Within GGA-PBEsol, a (100) slab of gallium oxide (thickness ~12 Å, Al replacing the outermost Ga atoms) is found to have a valence band maximum below the vacuum level of 6.78 eV. Within revPBE+D3(BJ), the (100) surface of LaSH (space group P4/nmm) (8.1 Å film) is found to have a valence band maximum below the vacuum level of 3.96 eV. Within GGA-PBE, the (001) surface plane of tantalum pentoxide (space group C2/m, no. 12) (13.8 Å thin film) is found to have a valence band maximum below the vacuum level of 6.37 eV. Within PW91, the (11-20) surface plane of Li2TaSbO6 (space group R-3, no. 148) (10.4 Å thin film) is found to have a valence band maximum below the vacuum level of 7.18 eV. Within r²SCAN+rVV10, an atomically thin sheet of indium monoselenide (space group R3m, no. 160) (number of layers: 2) is found to have a valence band maximum below the vacuum level of 5.93 eV. The (11-20) surface plane of ordered In0.5Ga0.5As (space group P3m1, no. 156) (6.2 Å thin film) was studied in GGA-PBEsol, where its valence band maximum below the vacuum level equals 5.27 eV. Within PW91, the (100) surface plane of Ga2AlPAs2 (space group I-4m2, no. 119) (5.9 Å thin film) is found to have a valence band maximum below the vacuum level of 5.25 eV. Within PBE+D3(BJ), an atomically thin sheet of Sb2SeTe2 (space group R3m, no. 160) (number of layers: 3) (remark: doubtful) is found to have a valence band maximum below the vacuum level of 4.19 eV. In the lab, HgTe (F-43m) shows an ionisation energy of 5.5 eV (photoelectric threshold). The (10-10) surface plane of cinnabar mercury telluride (10.9 Å thin film) was studied in GGA-PBE, where its valence band maximum below the vacuum level equals 5.12 eV. Within r²SCAN, the (001) surface plane of ordered Ge0.25Si0.75 (space group P2/m, no. 10) (slab thickness 13.4 Å, H-passivated) is found to have a valence band maximum below the vacuum level of 4.55 eV. Within PW91, the (110) surface plane of ordered SnS1.5Se0.5 (space group Imm2, no. 44) (5.2 Å thin film) is found to have a valence band maximum below the vacuum level of 5.50 eV. The (11-20) surface of SnSiGe2 (space group R3m) (6.3 Å film, hydrogen-capped) was studied in LDA, where its valence band maximum below the vacuum level equals 4.82 eV.